Simulation summary

When ordered Cd₀.₆Zn₀.₄S₀.₂Te₀.₈ (Cm) is calculated with HSE06 hybrid DFT, the distance from tellurium to the closest atom in its first coordination shell is 2.658 angstrom and the longest Te bond length in the first coordination shell is 2.851 angstrom.
We ran r2SCAN meta-GGA on In2Al2NAs3 (Pmm2) (+1% uniaxial strain along [001]) and found that its V/N is 22 A^3/atom.
When CaGaAl (P6₃/mmc) is calculated with DFT (PBEsol) (remark: doubtful), the average nearest-neighbour interatomic distance is 2.779 angstrom.
When W₆NiGa (Pm-3) ((110) plane strained biaxially by +1.2%) is calculated with r2SCAN meta-GGA, the V/N is 15 A^3/atom.